r2SCAN meta-GGA predicts that Sn substituting for V in FeVO4 (I-4m2) (1 in 4) has a computed widest gap near the Fermi level of 1.541 eV and a computed gap between filled and empty levels of 0.193 eV. Experimentally, undoped FeVO4 (P-1) has an optical gap of 2.1 eV.